Simulation summary

CoNiSb2 (20-21) in #164 was studied in r2SCAN, where its work function equals 4.6 eV.